crystal, space group, system, method, result
Ag3CsTe2, "C2/m, no. 12", -, r²SCAN, calculated VBM–CBM gap 2.15 eV
Au2Pt, "P-3m1, no. 164", "(11-20) face, 4.3 Å thick layer", GAM, DOS near E_F (about ±0.2 eV) 0.760 states/eV per atom